* a 3-atom Pt cluster on graphene, lowest heaped or upright form: r2SCAN+rVV10 shortest Pt-Pt distance within the cluster 2.41 Å, shortest distance to a surface C atom 2.26 Å, net Bader charge on the cluster 0.09 e, net Hirshfeld spin moment on the cluster 0.0 μB, adhesion energy against the free cluster frozen in this shape (positive if bound) 1.87 eV
* 5-atom Pt cluster on TiN(111) terminated by a complete O layer at the positions of the next N layer, most stable isomer lying flat on the surface: r2SCAN+rVV10 (remark: an idealized termination; the flat form isn't level) shortest Pt-Pt distance within the cluster 2.49 Å, shortest distance to a surface O atom 2.06 Å, net Bader charge on the cluster 0.57 e, net Hirshfeld spin moment on the cluster 0.4 μB, adhesion energy against the free cluster frozen in this shape (positive if bound) 2.48 eV